Relaxed structures from a DFT study of interstitial Be at the Ga core of the 30° Shockley partial in GaSb (F-43m)

They can include metastable forms and reference structures, such as a clean host or a free molecule. Learned potentials proposed many of the starting structures, and made any amorphous part.

The defect in the dipole's cell (BeGa288Sb288, charge +2), relaxed in r2SCAN:
577
Lattice="23.1983 -21.2788 1.0439 21.9976 21.2788 -0.9209 0 0 17.3492" pbc="T T T"
Sb 13.513 10.173 -0.384
Ga 31.069 11.06 -0.301
Sb 18.601 6.634 -0.194
Sb 26.125 6.62 -0.158
Ga 21.11 7.51 -0.159
Ga 28.615 7.51 -0.216
Sb 21.081 10.164 -0.173
Sb 28.585 10.158 -0.221
Ga 16.038 11.044 -0.248
Ga 23.586 11.046 -0.167
Sb 16.066 13.712 -0.221
Ga 26.088 14.587 -0.16
Sb 23.706 3.082 -0.072
Ga 18.669 3.981 -0.122
Ga 26.197 3.967 -0.099
Sb 23.588 13.702 -0.13
Ga 18.589 14.588 -0.14
Sb 26.116 17.242 -0.082
Sb 18.653 17.25 -0.048
Ga 21.177 18.152 -0.023
Sb 21.352 -0.449 0.08
Ga 16.459 0.447 0.064
Ga 23.845 0.43 0.062
Sb 14.016 -0.485 0.155
Ga 14.035 -3.147 0.308
Ga 29.06 -3.037 0.272
Sb 31.693 -7.507 0.436
Sb 34.231 -3.883 0.438
Ga 11.606 -6.827 0.505
Ga 34.212 -6.578 0.538
Sb 11.624 -4.215 0.513
Sb 9.076 -7.587 0.648
Ga 6.604 -3.131 0.776
Ga 36.797 -3.128 0.908
Sb 6.644 -0.455 0.935
Ga 4.209 0.48 1.048
Sb 44.579 -0.458 1.192
Ga 42.103 0.452 1.263
Ga 34.859 0.686 1.305
Sb 4.565 3.12 1.308
Sb 37.179 -0.495 1.389
Ga 7.122 3.984 1.378
Sb 7.178 6.646 1.482
Ga 37.356 4.103 1.59
Sb 37.369 6.729 1.65
Ga 9.715 7.491 1.696
Sb 12.357 3.04 1.835
Sb 34.877 3.264 1.784
Ga 32.343 7.569 1.827
Sb 32.339 10.206 1.846
Ga 12.251 11.083 1.758
Ga 29.946 3.966 1.934
Sb 14.808 6.63 1.866
Sb 29.881 6.622 1.934
Sb 17.307 10.171 1.935
Sb 10.361 -0.676 2.007
Sb 32.553 -0.393 1.976
Ga 14.864 3.971 1.953
Sb 22.368 6.624 2.018
Ga 17.325 7.511 1.959
Ga 24.867 7.506 2.007
Sb 24.836 10.158 1.997
Ga 19.823 11.047 1.992
Ga 27.333 11.038 1.956
Sb 19.838 13.706 2.03
Sb 27.327 13.688 1.989
Ga 22.348 14.593 2.05
Ga 27.657 0.425 2.15
Sb 19.939 3.09 2.071
Sb 27.463 3.08 2.07
Ga 22.439 3.971 2.08
Sb 22.398 17.25 2.137
Ga 24.906 18.149 2.115
Sb 25.157 -0.451 2.223
Ga 20.098 0.442 2.244
Sb 17.611 -0.451 2.292
Ga 12.732 0.433 2.267
Sb 20.267 -18.162 2.385
Ga 22.775 -17.26 2.351
Sb 22.837 -14.605 2.432
Ga 25.35 -13.72 2.444
Ga 22.836 -6.635 2.443
Sb 22.775 -3.983 2.375
Ga 17.754 -3.103 2.398
Ga 25.277 -3.102 2.376
Ga 17.868 -13.686 2.491
Sb 25.373 -11.061 2.476
Sb 17.86 -11.043 2.521
Ga 20.36 -10.165 2.475
Ga 27.889 -10.181 2.523
Sb 20.334 -7.516 2.459
Sb 27.885 -7.518 2.495
Ga 15.314 -6.659 2.539
Sb 15.273 -4.007 2.486
Sb 30.366 -3.963 2.465
Ga 32.865 -2.999 2.508
Ga 30.401 -6.628 2.574
Ga 10.333 -3.264 2.619
Sb 32.937 -11.106 2.689
Ga 12.845 -10.214 2.665
Sb 12.833 -7.575 2.697
Sb 35.471 -7.513 2.745
Ga 7.82 -6.713 2.83
Sb 7.837 -4.071 2.89
Ga 38.006 -6.686 2.989
Ga 8.103 0.449 2.997
Sb 38.063 -4.021 3.081
Ga 40.604 -3.133 3.174
Sb 3.046 -0.462 3.221
Ga 0.578 0.458 3.288
Sb 40.856 -0.469 3.426
Ga 38.419 0.5 3.532
Sb 8.429 3.063 3.534
Sb 38.542 3.155 3.732
Ga 36.116 7.565 3.844
Ga 10.997 3.877 3.928
Sb 10.992 6.567 3.897
Ga 33.584 4.088 3.963
Sb 33.614 6.72 3.976
Ga 13.512 7.49 4.009
Sb 13.513 10.171 3.955
Ga 31.081 11.067 4.027
Sb 31.16 3.114 4.149
Sb 18.594 6.628 4.145
Ga 28.623 7.511 4.105
Sb 28.593 10.163 4.109
Ga 16.036 11.045 4.095
Sb 16.06 13.712 4.127
Ga 31.393 0.471 4.216
Sb 16.149 3.087 4.165
Ga 18.662 3.972 4.218
Ga 26.197 3.974 4.221
Sb 26.131 6.626 4.172
Ga 21.105 7.507 4.179
Sb 21.082 10.164 4.163
Ga 23.588 11.048 4.17
Sb 23.599 13.706 4.206
Ga 18.582 14.587 4.201
Ga 26.103 14.594 4.176
Sb 23.71 3.085 4.257
Sb 18.639 17.249 4.296
Sb 26.151 17.252 4.253
Ga 21.16 18.147 4.32
Sb 21.395 -0.452 4.398
Sb 28.903 -0.449 4.369
Ga 16.294 0.443 4.431
Ga 23.879 0.436 4.368
Sb 24.001 -18.16 4.513
Ga 26.525 -17.261 4.529
Ga 21.509 -3.102 4.531
Sb 13.792 -0.478 4.547
Ga 19.049 -17.247 4.574
Sb 19.09 -14.595 4.646
Sb 26.595 -14.605 4.617
Ga 21.595 -13.711 4.61
Sb 21.605 -11.056 4.641
Ga 24.113 -10.175 4.64
Sb 24.096 -7.519 4.621
Ga 19.077 -6.643 4.629
Ga 26.607 -6.643 4.648
Sb 19.018 -3.992 4.565
Sb 26.555 -3.986 4.568
Ga 14.009 -3.126 4.648
Ga 29.067 -3.099 4.601
Ga 29.12 -13.729 4.683
Sb 29.153 -11.064 4.706
Ga 16.606 -10.179 4.702
Sb 16.582 -7.532 4.692
Sb 14.116 -11.083 4.797
Ga 31.679 -10.189 4.829
Sb 31.688 -7.509 4.772
Sb 34.213 -3.888 4.756
Ga 11.544 -6.649 4.851
Ga 34.205 -6.584 4.872
Sb 11.521 -3.981 4.864
Sb 9.068 -7.569 4.982
Ga 6.665 -3.147 5.109
Ga 36.767 -3.134 5.238
Sb 6.906 -0.48 5.216
Ga 4.405 0.45 5.344
Sb 37.098 -0.473 5.631
Sb 44.513 -0.463 5.555
Ga 42.047 0.458 5.633
Sb 4.592 3.108 5.636
Ga 7.136 3.976 5.697
Sb 7.188 6.641 5.807
Ga 37.372 4.101 5.938
Sb 37.365 6.729 6
Ga 9.721 7.491 6.026
Ga 34.84 0.717 6.077
Sb 34.864 3.304 6.142
Ga 12.25 11.085 6.093
Sb 12.32 3.021 6.192
Sb 14.796 6.614 6.21
Ga 32.347 7.569 6.161
Sb 32.339 10.205 6.176
Ga 14.846 3.947 6.298
Ga 29.907 4.001 6.317
Sb 29.872 6.648 6.276
Ga 17.317 7.501 6.299
Ga 24.87 7.503 6.341
Sb 17.304 10.163 6.274
Sb 24.837 10.154 6.333
Ga 19.821 11.042 6.329
Ga 27.334 11.03 6.289
Sb 27.323 13.679 6.33
Sb 19.946 3.089 6.404
Sb 27.44 3.087 6.403
Ga 22.444 3.97 6.414
Sb 22.372 6.622 6.352
Sb 19.84 13.703 6.364
Ga 22.351 14.591 6.382
Ga 24.914 18.155 6.441
Sb 32.574 -0.463 6.502
Ga 20.125 0.44 6.54
Ga 27.596 0.435 6.509
Sb 22.406 17.25 6.466
Sb 17.645 -0.456 6.562
Sb 25.113 -0.458 6.56
Sb 20.255 -18.159 6.728
Ga 22.767 -17.258 6.694
Sb 22.769 -3.987 6.715
Ga 17.757 -3.108 6.722
Ga 25.27 -3.109 6.714
Sb 22.829 -14.604 6.772
Ga 17.867 -13.689 6.832
Ga 25.342 -13.716 6.784
Sb 25.368 -11.06 6.814
Ga 20.358 -10.168 6.816
Sb 20.329 -7.518 6.802
Sb 27.878 -7.526 6.835
Ga 22.831 -6.64 6.783
Sb 15.276 -4.012 6.804
Sb 30.354 -3.982 6.817
Ga 12.57 0.417 6.767
Sb 17.857 -11.045 6.864
Ga 27.885 -10.186 6.864
Ga 15.32 -6.663 6.863
Ga 30.396 -6.648 6.916
Ga 32.882 -3.109 6.886
Sb 32.938 -11.107 7.025
Ga 12.846 -10.219 6.963
Sb 12.837 -7.581 6.961
Sb 35.465 -7.511 7.083
Ga 10.305 -3.261 7.143
Ga 7.816 -6.727 7.178
Ga 37.993 -6.666 7.329
Sb 7.816 -4.089 7.265
Sb 38.038 -3.994 7.428
Ga 40.584 -3.126 7.513
Sb 3.09 -0.453 7.488
Ga 7.939 0.476 7.499
Ga 0.612 0.457 7.575
Sb 10.29 -0.67 7.755
Sb 40.75 -0.457 7.774
Ga 38.276 0.496 7.901
Sb 8.393 3.087 7.889
Sb 38.521 3.147 8.088
Sb 10.982 6.576 8.239
Ga 36.105 7.589 8.19
Ga 10.977 3.89 8.276
Ga 33.568 4.102 8.337
Sb 33.603 6.732 8.321
Ga 13.507 7.495 8.347
Sb 13.512 10.175 8.291
Ga 16.036 11.05 8.429
Ga 31.075 11.051 8.363
Sb 16.169 3.083 8.5
Sb 31.14 3.13 8.496
Sb 18.603 6.631 8.48
Sb 26.124 6.621 8.513
Ga 21.112 7.507 8.515
Ga 28.613 7.514 8.455
Sb 21.084 10.162 8.499
Sb 28.586 10.16 8.451
Ga 23.589 11.043 8.506
Sb 16.061 13.72 8.458
Sb 23.591 13.699 8.543
Ga 18.586 14.591 8.533
Ga 26.091 14.582 8.513
Ga 31.261 0.489 8.608
Sb 23.701 3.082 8.598
Ga 18.672 3.978 8.552
Ga 26.188 3.97 8.571
Sb 26.119 17.238 8.591
Sb 18.647 17.253 8.622
Ga 21.172 18.153 8.65
Sb 21.351 -0.451 8.745
Sb 28.819 -0.466 8.708
Ga 16.464 0.446 8.738
Ga 23.844 0.431 8.719
Sb 24.008 -18.162 8.843
Sb 14.02 -0.485 8.829
Ga 19.035 -17.256 8.918
Ga 26.533 -17.265 8.855
Sb 26.598 -14.609 8.945
Sb 19.005 -3.986 8.904
Sb 26.539 -3.997 8.907
Ga 21.5 -3.102 8.87
Ga 29.046 -3.114 8.947
Sb 19.082 -14.603 8.988
Ga 21.587 -13.718 8.95
Ga 29.126 -13.742 9.015
Sb 21.602 -11.063 8.98
Sb 29.153 -11.076 9.043
Ga 16.596 -10.175 9.042
Ga 24.109 -10.182 8.98
Sb 16.568 -7.526 9.034
Sb 24.091 -7.527 8.959
Ga 26.6 -6.653 8.987
Ga 19.064 -6.638 8.969
Ga 14.036 -3.147 8.983
Sb 14.094 -11.048 9.137
Sb 31.683 -7.52 9.116
Sb 34.22 -3.916 9.133
Ga 31.677 -10.199 9.168
Ga 11.607 -6.829 9.179
Ga 34.204 -6.606 9.222
Sb 11.626 -4.216 9.187
Sb 9.079 -7.593 9.318
Ga 6.606 -3.132 9.449
Ga 36.762 -3.085 9.599
Sb 6.65 -0.456 9.607
Ga 4.218 0.48 9.718
Sb 44.551 -0.456 9.862
Ga 42.065 0.452 9.933
Sb 4.568 3.119 9.982
Sb 36.969 -0.427 10.059
Ga 7.125 3.984 10.053
Sb 7.179 6.645 10.157
Ga 37.327 4.081 10.289
Sb 37.356 6.713 10.334
Ga 9.716 7.49 10.372
Ga 12.252 11.08 10.436
Sb 12.359 3.04 10.509
Sb 34.825 3.278 10.487
Sb 14.809 6.63 10.54
Ga 32.341 7.577 10.508
Sb 32.337 10.213 10.52
Ga 14.866 3.97 10.627
Sb 29.869 6.65 10.622
Ga 17.327 7.509 10.632
Sb 17.309 10.169 10.607
Ga 27.335 11.034 10.633
Sb 10.365 -0.677 10.682
Sb 19.942 3.088 10.746
Ga 29.906 4.003 10.685
Sb 22.37 6.621 10.693
Ga 24.869 7.503 10.684
Sb 24.837 10.156 10.672
Ga 19.825 11.045 10.664
Sb 19.84 13.704 10.699
Sb 27.328 13.685 10.664
Ga 22.35 14.591 10.721
Sb 32.459 -0.476 10.785
Sb 27.439 3.087 10.751
Ga 22.442 3.968 10.759
Sb 22.402 17.248 10.805
Ga 24.909 18.148 10.785
Sb 25.106 -0.461 10.903
Ga 12.735 0.433 10.941
Ga 20.107 0.44 10.919
Ga 27.584 0.435 10.877
Ga 22.77 -17.264 11.027
Sb 17.617 -0.451 10.966
Ga 34.763 0.708 10.984
Sb 20.259 -18.165 11.062
Sb 22.831 -14.61 11.108
Ga 25.345 -13.727 11.119
Sb 20.327 -7.522 11.134
Ga 22.829 -6.642 11.12
Sb 22.765 -3.989 11.051
Ga 17.756 -3.103 11.073
Ga 25.266 -3.111 11.058
Ga 17.856 -13.696 11.171
Sb 17.853 -11.051 11.198
Sb 25.365 -11.069 11.152
Ga 20.354 -10.172 11.151
Ga 27.881 -10.195 11.199
Sb 27.868 -7.535 11.174
Ga 15.314 -6.659 11.215
Sb 15.274 -4.007 11.16
Sb 30.328 -3.996 11.162
Ga 32.837 -3.098 11.216
Ga 12.845 -10.213 11.344
Ga 30.384 -6.659 11.257
Ga 10.334 -3.265 11.292
Sb 32.937 -11.107 11.367
Sb 12.833 -7.574 11.373
Sb 35.471 -7.516 11.428
Ga 7.821 -6.715 11.5
Sb 7.838 -4.073 11.562
Ga 38 -6.663 11.664
Ga 8.106 0.448 11.671
Sb 38.052 -3.99 11.758
Ga 40.604 -3.132 11.846
Sb 3.051 -0.463 11.884
Ga 0.585 0.457 11.943
Sb 40.826 -0.47 12.1
Ga 38.358 0.44 12.213
Sb 8.431 3.063 12.208
Sb 38.529 3.113 12.411
Ga 36.111 7.565 12.527
Ga 10.998 3.876 12.602
Sb 10.993 6.567 12.572
Sb 13.515 10.168 12.631
Ga 33.563 4.147 12.651
Sb 33.594 6.764 12.679
Ga 13.513 7.489 12.684
Ga 31.076 11.075 12.702
Sb 16.151 3.087 12.839
Sb 31.153 3.116 12.849
Sb 18.596 6.627 12.818
Ga 28.618 7.514 12.806
Sb 21.083 10.163 12.837
Sb 28.591 10.165 12.793
Ga 16.038 11.044 12.763
Ga 23.589 11.047 12.844
Sb 16.065 13.711 12.79
Ga 26.103 14.593 12.849
Ga 31.253 0.457 12.944
Sb 23.709 3.084 12.941
Ga 18.665 3.97 12.894
Ga 26.196 3.974 12.923
Sb 26.128 6.625 12.853
Ga 21.107 7.506 12.854
Sb 23.599 13.705 12.879
Ga 18.588 14.582 12.871
Sb 26.151 17.252 12.926
Sb 18.649 17.241 12.959
Ga 21.167 18.146 12.988
Sb 21.392 -0.452 13.083
Sb 28.799 -0.459 13.088
Ga 16.298 0.443 13.105
Ga 23.874 0.435 13.071
Sb 24.003 -18.161 13.185
Ga 19.031 -17.258 13.248
Ga 26.526 -17.261 13.202
Sb 19.018 -3.992 13.241
Ga 21.508 -3.104 13.211
Sb 13.795 -0.477 13.222
Sb 19.081 -14.605 13.322
Sb 26.596 -14.606 13.291
Ga 21.587 -13.718 13.285
Sb 21.598 -11.063 13.317
Ga 24.107 -10.182 13.316
Sb 24.087 -7.527 13.298
Ga 26.597 -6.652 13.328
Ga 19.076 -6.644 13.305
Sb 26.537 -3.996 13.252
Ga 14.01 -3.125 13.323
Ga 29.043 -3.106 13.3
Ga 29.12 -13.729 13.359
Sb 29.153 -11.065 13.382
Ga 16.605 -10.179 13.379
Sb 16.582 -7.532 13.369
Sb 14.117 -11.083 13.476
Ga 31.678 -10.19 13.507
Sb 31.687 -7.511 13.453
Ga 11.544 -6.647 13.526
Sb 11.521 -3.979 13.539
Sb 34.215 -3.891 13.459
Ga 34.746 0.717 13.507
Ga 34.205 -6.586 13.554
Sb 9.066 -7.563 13.657
Ga 6.665 -3.148 13.781
Ga 36.77 -3.099 13.929
Sb 6.906 -0.481 13.888
Ga 4.404 0.45 14.014
Sb 44.535 -0.464 14.209
Ga 42.079 0.46 14.272
Sb 4.593 3.108 14.309
Sb 37.056 -0.443 14.43
Ga 7.137 3.976 14.372
Sb 7.189 6.641 14.482
Ga 37.359 4.065 14.609
Sb 37.357 6.701 14.676
Ga 9.722 7.491 14.701
Sb 34.851 3.249 14.811
Ga 32.321 7.604 14.85
Ga 12.253 11.086 14.769
Sb 12.32 3.021 14.866
Sb 14.797 6.613 14.884
Sb 17.305 10.163 14.944
Sb 32.331 10.231 14.858
Ga 14.846 3.946 14.972
Sb 22.371 6.623 15.03
Sb 29.872 6.625 14.965
Ga 17.317 7.5 14.971
Ga 24.869 7.504 15.022
Sb 24.835 10.156 15.01
Ga 19.822 11.042 15.003
Ga 27.331 11.035 14.971
Sb 19.841 13.702 15.038
Sb 27.321 13.683 15.008
Sb 19.946 3.09 15.082
Sb 27.454 3.08 15.092
Ga 22.444 3.97 15.097
Ga 29.938 3.97 15.061
Ga 22.352 14.592 15.056
Sb 22.406 17.25 15.139
Ga 24.914 18.156 15.114
Sb 17.645 -0.456 15.241
Sb 32.524 -0.372 15.19
Ga 20.124 0.441 15.224
Sb 25.117 -0.455 15.264
Ga 27.602 0.428 15.282
Sb 20.259 -18.159 15.395
Ga 22.768 -17.256 15.364
Sb 22.833 -14.603 15.445
Sb 22.767 -3.988 15.394
Ga 17.757 -3.107 15.398
Ga 25.266 -3.105 15.402
Ga 12.568 0.417 15.441
Ga 17.856 -13.701 15.507
Ga 25.344 -13.713 15.458
Sb 17.853 -11.054 15.54
Sb 25.37 -11.057 15.488
Ga 20.354 -10.173 15.492
Ga 27.888 -10.179 15.539
Sb 20.327 -7.522 15.478
Sb 27.884 -7.518 15.511
Ga 15.32 -6.661 15.538
Ga 22.829 -6.641 15.462
Sb 15.276 -4.01 15.48
Sb 30.36 -3.96 15.503
Ga 32.872 -3.021 15.544
Ga 12.844 -10.215 15.639
Sb 12.837 -7.578 15.636
Ga 30.4 -6.627 15.592
Sb 32.941 -11.106 15.7
Sb 35.472 -7.51 15.759
Ga 10.303 -3.26 15.819
Ga 7.814 -6.725 15.855
Sb 7.814 -4.087 15.941
Ga 38.005 -6.676 15.994
Sb 38.065 -4.009 16.085
Ga 34.83 0.764 16.136
Ga 40.61 -3.137 16.18
Sb 3.093 -0.453 16.16
Ga 0.617 0.459 16.243
Ga 7.933 0.475 16.175
Sb 10.287 -0.669 16.43
Sb 40.856 -0.475 16.423
Ga 38.416 0.465 16.605
Sb 8.391 3.086 16.564
Sb 38.54 3.13 16.756
Sb 10.982 6.575 16.914
Ga 36.1 7.584 16.857
Ga 10.976 3.889 16.951
Ga 33.527 4.113 17.037
Sb 33.595 6.739 16.979
Ga 13.506 7.494 17.021
Sb 31.18 2.945 17.167
Sb 16.167 3.083 17.176
Be 31.314 0.47 17.292
Sb 29.025 -0.389 17.381
Sb 24.009 -18.16 17.515
Ga 26.534 -17.263 17.528
Ga 21.499 -3.1 17.548
Ga 19.043 -17.253 17.588
Sb 26.601 -14.606 17.619
Ga 21.594 -13.713 17.623
Sb 24.102 -7.517 17.634
Ga 19.064 -6.638 17.644
Sb 19.005 -3.985 17.58
Sb 26.566 -3.974 17.582
Sb 19.09 -14.601 17.659
Ga 29.128 -13.737 17.689
Sb 21.608 -11.058 17.654
Sb 29.158 -11.069 17.716
Ga 16.594 -10.175 17.715
Ga 24.115 -10.172 17.655
Sb 16.568 -7.527 17.708
Ga 26.612 -6.63 17.661
Sb 14.094 -11.051 17.809
Ga 31.681 -10.188 17.841
